Computed values

amorphous GaZnO_x (Ga/Zn = 5/1), Ga atom (bonded to 5 O; to 6 O without the defect; 1.98 Å from the defect) at an O vacancy (charge +2; the missing O was bonded to 3 Ga; nearest metals Ga at 2.0 Å, Ga at 2.1 Å, Ga at 2.7 Å, Ga at 2.9 Å and Ga at 3.3 Å) | r²SCAN (remark: not checked against measurements; a learned potential made the glass; includes a lasting rearrangement of the glass; without the cell's charged background, about 0.2 eV higher per unit of positive charge; with the core hole its sign may differ) | initial-state contribution to the Ga 1s binding energy shift from the average over Ga atoms in the defect-free film: -0.04 eV | ΔE_B(Ga 1s, initial state) with respect to the same site in the defect-free cell: -0.08 eV
rhombohedral barium titanate in R3m, Pt(Ba) | DD-RSH-CAM | luminescence band width at 300 K for capture of an electron by the defect with charge +1: 0.73 eV
interstitial O near the interface of SiO₂ on the polar faces of 4H-SiC, 2.2 Å into the 4H-SiC from interface 2, the C face, (000-1), of 4H-SiC against SiO2, bonded to 3 Si at charge +2, bonded to 1 C + 2 Si at charge -2, Fermi level at the VBM of 4H-SiC, against O2 molecules | r²SCAN (remark: one site in one model; not checked against measurements) | formation energy of the 0 charge state: -0.36 eV
chromium at the Σ13 (314̄0)[0001] symmetric tilt boundary of hexagonal close-packed Ru, Ru substitutional site, 0.6 Å off the boundary plane, 1 solute/0.83 nm² | r²SCAN (remark: this method missed its lab check) | segregation energy relative to a substitutional site in bulk Ru (negative = favorable segregation): -0.34 eV
gas-phase oxidative addition RhCp(CO) + H2S → RhHCp(SH)(CO) | ωB97M-V//ωB97X-D3(BJ) | κ_Eckart (highest TS, 100 °C): 1 | κ_Eckart (highest TS, 200 °C): 1 | κ_Eckart (highest TS, 300 °C): 1 | κ_Eckart (highest TS, 400 °C): 1
beta-Ga2O3 in C2/m, In on Ga's site next to Li on Ga's site, charge -1, spin 1/2, on the Ga site with 4 O at a mean 1.84 Å and the Ga site with 6 O at a mean 2.00 Å, about C1 symmetry, nucleus: O with 3 Ga at 1.85 to 1.95 Å, 2.76 Å from the atom with the most spin | HSE | p-projected spin magnetization within the atom's PAW sphere: 0.016 electrons
β-Si3N4(0001) with 6.0 NH2 and 6.0 NH per nm², reaction N-ZrCl2(NH2)* + NH3 → N-ZrCl(NH2)2* + HCl (co-reactant's ligand exchange; following N-H* + ZrCl4 → N-ZrCl3* + HCl and then N-ZrCl3* + NH3 → N-ZrCl2(NH2)* + HCl; the grafted Zr is bonded to one N and three NH2 of the surface), 1.50 nm² cell | r2SCAN+rVV10 (remark: not checked against measurements) | adsorption energy prior to reaction (negative values indicate binding): -0.51 eV | reaction energy from separated reactants to separated products: 1.35 eV | ΔE_rxn from separated reactants to products still adsorbed on the surface: -0.42 eV | gaseous product desorption energy: 1.78 eV
ordered Hf₀.₅Zr₀.₅O₂ in Pc, F(O)–Sc(Hf) complex, polar orthorhombic phase, Hf and Zr in alternate (001) planes, charge +1, spin 1/2, on the O site with 2 Hf and 1 Zr at a mean 2.11 Å, about C1 symmetry, nucleus: F with 1 Sc at 2.15 Å, 1 Hf at 2.26 Å and 1 Zr at 2.27 Å, part of the defect, 2.95 Å from the atom with the most spin | r2SCAN on HSE06 geometries (remark: a lower, rearranged state exists; in a test radical the isotropic part was over 25% off the all-electron value) | a_iso(¹⁹F): -2.61 MHz | axial component b of the fluorine-19 hyperfine interaction (A∥ = a_iso + 2b): 1.45 MHz
amorphous In-Ga-Zn oxide (In:Ga:Zn = 1:2:1), 36 Ga atoms, defect-free, quenched sample 6 | r²SCAN (remark: not checked against measurements; a learned potential made the glass) | atom-to-atom spread (1σ) of the initial-state Ga 1s shift: 0.24 eV | most negative initial-state Ga 1s XPS chemical shift from the mean binding energy: -0.50 eV | largest upward shift of the Ga 1s core-level binding energy from its site-averaged value (initial-state model): 0.61 eV
amorphous InGaZnO_x (In/Ga/Zn molar ratio 1/3/2), O atom (bonded to 3 Ga; 3.51 Å from the defect) at an O vacancy (charge +2; the missing O was bonded to 1 In, 2 Ga and 1 Zn; nearest metals In at 2.0 Å, Ga at 2.3 Å, Zn at 2.4 Å, Ga at 2.4 Å and In at 2.7 Å) | r²SCAN (remark: not checked against measurements; a learned potential made the glass; includes a lasting rearrangement of the glass; without the cell's charged background, about 0.2 eV higher per unit of positive charge; with the core hole its sign may differ) | initial-state contribution to the O 1s binding energy shift from the average over O atoms in the defect-free film: 0.26 eV | ΔE_B(O 1s, initial state) with respect to the same site in the defect-free cell: 0.61 eV
cubic diamond (carbon), Ir(C), total magnetic moment 1 μB for q = 0 and 0 μB for q = -1 | r²SCAN (remark: such values missed their lab check) | Franck–Condon shift d_FC in charge state 0, from the geometry of charge state -1: 0.22 eV | Huang–Rhys factor in charge state 0, starting from the geometry of charge state -1: 8.9 | effective vibrational energy ħΩ of the charge 0 state along the 0/-1 configuration coordinate: 25 meV | Franck–Condon shift d_FC in charge state -1, from the geometry of charge state 0: 0.23 eV | Huang–Rhys factor in charge state -1, starting from the geometry of charge state 0: 8.6 | effective vibrational energy ħΩ of the charge -1 state along the 0/-1 configuration coordinate: 27 meV
GaP (gallium phosphide), O(P)–V(Ga) complex, charge -2, atom: P with 3 Ga at 2.31 to 2.32 Å, 2.1 Å from the defect | r²SCAN | ground-state partial charge on phosphorus from Bader analysis: -0.69 e | P Bader charge variation ΔQ with respect to the perfect lattice: 0.11 e
Ge–Si bond oxidation reaction between GeH(OH)₂-SiH₃ (cluster representation of SiGe) and the aqueous H₂O₂/HF system, extra explicit H2O: 3, etchant: 1 M and preassociated, oxidation: multistep | PBE0-D3(BJ)/SMD//B3LYP-D4 (remark: this method missed its lab check) | Gibbs energy of the fourth intermediate relative to the separated reactants (with the bond broken and nothing in its place, 25 °C): 18.6 kJ/mol | Gibbs energy of the fifth transition state relative to the separated reactants (Ge-O forms, O-O breaks and 3 H transfers, 25 °C): 67.6 kJ/mol | ΔG of the product complex vs. separated reactants (25 °C): -430.8 kJ/mol
low-density a-InGaZnO₄ (ρ = 5.24 g/cm³), O atom (bonded to 2 In and 2 Ga; to 2 In and 1 Ga without the defect; 3.34 Å from the defect) at interstitial H (charge +1; as a hydroxyl; nearest metals Ga at 2.4 Å, Ga at 2.6 Å, In at 2.8 Å, In at 3.1 Å and Zn at 3.3 Å) | r²SCAN (remark: such values missed their lab check; a learned potential made the glass; includes a lasting rearrangement of the glass) | ¹⁷O NMR quadrupolar coupling parameter C_Q: 3.07 MHz | EFG tensor asymmetry: 0.56
reaction Hf(N(CH3)2)(NH2)(Cp)* → Hf(N(CH3)2)Cp(NH)* + H* on Hf/N-terminated HfN(100) | harmonic transition-state theory on r2SCAN+rVV10//rev-vdW-DF2 (remark: the same calculation in rev-vdW-DF2 missed its lab check on barriers; the barrier may be too low, as DFT didn't follow the whole path) | lg(k_fwd/s⁻¹) at 200 °C: 5.7 | lg(k_fwd/s⁻¹) at 300 °C: 7.0 | lg(k_fwd/s⁻¹) at 400 °C: 7.9 | lg(k_rev/s⁻¹) at 300 °C, site-normalised, unit coverages: -1.0
cubic CoSi₂ (cobalt disilicide) in Fm3̄m, (111) cleavage with Sn replacing Si atoms at the fracture plane, fluorite-type structure, 2.05 Sn per nm² (1 per 4 primitive surface cells), charge-neutral cell, cleaved between atomic planes 1.53 Å apart, Si-terminated on both sides | PBEsol on rescaled r2SCAN geometries (remark: not checked against measurements) | segregation energy per Sn atom from the bulk to the relaxed fracture surface (negative for an embrittler): -1.72 eV | relative change in relaxed work of separation with respect to the pure crystal: -16.5 % | relaxed work of separation W_sep (both surfaces combined): 2.86 J/m2
α-cristobalite SiO₂(101) surface with a single-silanol density of 4.9 nm⁻², reaction O-Ni(C5H5)* + H2 → O-NiH* + CpH (co-reactant's ligand exchange; following O-H* + NiCp2 → O-Ni(C5H5)* + CpH; the grafted Ni is bonded to one O of the surface), 1.63 nm² surface cell | ωB97M-V//r2SCAN+rVV10 (remark: r2SCAN+rVV10 missed its lab check on barriers; a spin crossing wasn't calculated) | forward reaction barrier from the adsorbed state: 1.34 eV | relative energy of the transition state (zero = separated reactants): 1.24 eV | reverse reaction barrier relative to the adsorbed product state: 0.85 eV | maximum uphill energy along the full pathway through desorption, from any state to any later one: 1.47 eV
surface step SiH₃N(CH₃)₂(ads) → N(CH₃)₂(ads) + SiH₃(ads) on Ni/Si-terminated NiSi(111) with a preadsorbed Cp coverage of 1.9 nm⁻², surface cell area 1.54 nm² | rev-vdW-DF2 (remark: this method missed its lab check on clean surfaces' barriers; an adsorbed state may be short-lived; a lower path, on which other bonds change too, may exist) | activation energy from the adsorbed reactant: 0.39 eV
an O vacancy holding one H in amorphous In-Ti oxide (In:Ti = 5:1), charge 0, with H bonded to In at 1.87 Å, In at 2.10 Å, and 2.58 Å from the nearest O | r²SCAN (remark: a learned potential made the glass) | QTAIM charge of H: -0.45 e
reaction of 5 TiI₄(g) with 30 SiH₂Cl₂(g) to give Ti₅Si₃(s), 20 SiCl₃I(g), 16 H₂(g) and 7 SiH₄(g) | RPBE//rev-vdW-DF2 (remark: this method missed its lab check, putting depositions too far uphill) | ZPE-uncorrected reaction energy (electronic energies only): 6.28 eV | reaction free energy at 200 °C with each gas at 1 bar: 3.50 eV | reaction free energy at 300 °C with each gas at 1 bar: 3.08 eV | reaction free energy at 400 °C with each gas at 1 bar: 2.63 eV
ferroelectric lithium niobate, Pd(Li) | r²SCAN (remark: this charge state isn't settled) | Q_Bader(Pd), q = +5: 1.67 e | Q_Bader(Pd), q = +4: 1.61 e
monoclinic zirconia, Cl(O)–Y(Zr) complex, charge -1, spin 1/2, on the O site with 3 Zr at a mean 2.09 Å, about C1 symmetry, nucleus: Cl with 2 Zr at 2.44 to 2.46 Å, 3 O at 2.62 to 2.75 Å and 1 Y at 2.67 Å, part of the defect, 2.46 Å from the atom with the most spin | PBEsol on HSE06 geometries | N↑ − N↓ in the atom's Voronoi cell: 0.013 electrons
CaF₂(111) slab, top Ca atom (originally bonded to 7 F) carrying 2 OCH3 (the surface has 2 F fewer), 1.52 nm² surface cell | r2SCAN+rVV10 | atomic charge of Ca from Bader analysis: 1.68 e | Σq_Bader over the ligands: -1.63 e | outward displacement of the Ca atom: 0.01 Å | shortest Ca-surface bond distance, d_min: 2.34 Å | number of remaining Ca–surface bonds: 5
ordered inverse spinel zinc orthostannate in P4₁22, Re(Zn), Wyckoff 4a site, 6-fold coordinated by O, mean neighbour distance 2.13 Å | DD-RSH-CAM (remark: spin-orbit coupling matters here, and is left out; less sure for a partly filled d or f shell; the host's gap may be too wide) | (3+/4+) level relative to the valence band maximum: 1.36 eV | (3+/4+) level's depth below the conduction band minimum: 3.42 eV | (2+/3+) level relative to the valence band maximum: 1.85 eV | (2+/3+) level's depth below the conduction band minimum: 2.92 eV | (+/2+) level relative to the valence band maximum: 4.40 eV | (+/2+) level's depth below the conduction band minimum: 0.38 eV
wurtzite ZnO alloyed with Be at 25% of the cation sites, +1% biaxially strained (0001) film, disorder represented by a single Zn₃₆Be₁₂O₄₈ SQS, concerted polarization flip through the flat-layered hexagonal structure | LDA (remark: the same calculation in r2SCAN+rVV10 missed its lab check; real films switch at far lower fields) | theoretical intrinsic coercivity from the steepest slope of the polarization-reversal path, forward: 29.9 MV/cm | backward intrinsic coercive field (maximum-slope estimate from the switching path): 31.3 MV/cm
reaction Al(CH3CH(CH2)CH3)3* → Al(CH3CH(CH2)CH3)2* + CH3CH(CH2)CH3* on Al-terminated θ-CuAl2(001) precovered with 1.6 dmap per nm², 1.83 nm² cell, dmap: 1-dimethylamino-2-propoxide | optB88-vdW//rev-vdW-DF2 (remark: the same calculation in rev-vdW-DF2 missed its lab check on clean surfaces' barriers; the layer rearranges into a higher form than its reference, and a lower one may exist; an adsorbed state may be short-lived; it may split as it lands; the surface itself rearranges) | activation energy from the adsorbed reactant: 0.47 eV
bare GaN(10-10), reaction Si2Cl6 → SiCl3* + SiCl3* (dissociative adsorption; SiCl3 = trichlorosilyl), 0.99 nm² supercell | rev-vdW-DF2//r2SCAN+rVV10 (remark: not checked against measurements) | reaction energy ΔE_r with respect to the isolated reactants: -2.71 eV
gaseous c-C4H2F4, name: 3,3,4,4-tetrafluorocyclobutene | G0W0@ωB97X-D3(BJ)//ωB97X-D3(BJ) | ionisation energy of occupied level 7, counted from the highest, degenerate levels grouped: 16.3 eV | ionisation energy of occupied level 8, counted from the highest, degenerate levels grouped: 16.7 eV | ionisation energy of occupied level 9, counted from the highest, degenerate levels grouped: 17.3 eV | ionisation energy of occupied level 10, counted from the highest, degenerate levels grouped: 18.8 eV | ionisation energy of occupied level 11, counted from the highest, degenerate levels grouped: 19.0 eV | ionisation energy of occupied level 12, counted from the highest, degenerate levels grouped: 19.8 eV
W(110) slab, initially bare, with N surface coverage of 3.5 atoms per square nanometre, reaction 1/2 N2(g) → N(surface), 0.85 nm² surface cell | r2SCAN+rVV10 (remark: this method missed its lab check) | mean energy change of the reaction on going from zero to this coverage: -2.27 eV | incremental reaction energy, averaged from 1.2 per nm² up to this coverage: -2.33 eV
InGaZnO4 (R3m) with Se on 11.1% of the Ga sites (1.4×10²¹ cm⁻³), crystal with Ga and Zn in separate layers, periodic array of neutral dopants, at the undoped r2SCAN lattice, site symmetry m, no spin-orbit coupling | r²SCAN (remark: not checked against measurements; another form is close in energy, and other methods may prefer it) | mean energy of the majority-spin Se p level in the conduction band (above the valence band edge): 4.37 eV | bottom of the majority-spin Se p level in the conduction band (above the valence band edge): 4.13 eV | top of the majority-spin Se p level in the conduction band (above the valence band edge): 4.58 eV | filling of the majority-spin Se p level in the conduction band: 0.0 % | share on Se of the majority-spin Se p level in the conduction band: 35 %
isolated Pt(ads) on biaxially strained Al(111) (ε = −3%, compressive) | transition-state theory on RPBE with r2SCAN+rVV10's prefactor (remark: not checked against measurements; the prefactor is assumed, and may be tenfold off) | rate constant k_ex(25 °C) per path for exchange with a surface atom: 73000 s⁻¹ | rate constant k_ex(100 °C) per path for exchange with a surface atom: 2.4e+06 s⁻¹ | rate constant k_ex(250 °C) per path for exchange with a surface atom: 1.2e+08 s⁻¹ | rate constant k_ex(400 °C) per path for exchange with a surface atom: 1.1e+09 s⁻¹
bilayer of α-In₂Se₃-type Al₂Se₃, top layer fourfold side down and bottom layer fourfold side up, sliding from AcBbA BcCaB to AcBbA CaAbC stacking, atomic planes listed from the bottom, A/B/C for anions and a/b/c for cations | LDA (remark: the same calculation in r2SCAN+rVV10 missed its lab check) | shear soliton width (Frenkel-Kontorova model): 4.84 nm